Simulation summary

Crystal, Symmetry, Case, Method, Remark, Highest zone-center phonon frequency [cm-1]
K2CoF2Br2, C2/m, biaxially strained by +2% in the (001) plane, PBEsol, without LO-TO splitting, 448
In3AlAs2Sb2, P3m1, -, MACE-MPA-0+D3(BJ) (machine-learned potential), without LO-TO splitting, 318
Nb8Ni3Ru, C2/m, -, r²SCAN, without LO-TO splitting, 261
Ca2HgPb, Fm-3m, -, r²SCAN, without LO-TO splitting, 164
Na2Se5, C2/m, -, SevenNet-l3i5 (machine-learned potential), without LO-TO splitting, 232
ordered BaZn1.5Cd0.5O3, C2, -, SevenNet-l3i5 (machine-learned potential), without LO-TO splitting, 546
AuIn3P2Se2, P-4m2, constrained to the AgIn3P2Se2 lattice, PBEsol, without LO-TO splitting, 314
CaH2CdO2Cl2, P3m1, -, r²SCAN+D4, without LO-TO splitting, 3751